HSE06+D3 gives Be2Br3I (space group Cm) (on the lattice of Be2Cl3I) a mean nearest-neighbour distance of 2.204 Å and a mean Br-site bond distance (CN = 2) of 2.167 Å.